Calculated properties

Formula  Symmetry  Theory  Remark  Highest Γ-point phonon frequency [cm^-1]
Sc₆InN₇  I4/mmm, tetragonal  PET-OMAD-S (machine-learned potential)  without LO-TO splitting  618
LuWO4  P2/c  DFT-r2SCAN  without LO-TO splitting  838